First-principles data

r²SCAN+D3(BJ) run on KSnSe3 (space group P-1, No. 2) finished: mean electron mass = 0.48 electron masses
PET-OMat-S (machine-learned potential) run on NaGeAs (space group R3m, No. 160) finished: energy of formation = -0.29 eV per atom
PBEsol run on CaZr2Pt2 (space group I4/mmm, No. 139) finished: elastic constant C33 = 148.8 GPa, elastic constant C44 = 29.91 GPa, Poisson's ratio (Hill average) = 0.357, longitudinal speed of sound in a polycrystal = 4.282 km/s, transverse speed of sound in a polycrystal = 2.019 km/s, elastic Debye temperature = 239.4 K
r²SCAN run on delafossite YCuO2 (space group R-3m, No. 166), +2% biaxial strain in the (11-20) plane, other dimensions held finished: lowest optical phonon at the zone centre (negative if imaginary) = 124.9 cm⁻¹, mean electronic relative permittivity = 4.550, long-wavelength refractive index (mean over directions) = 2.133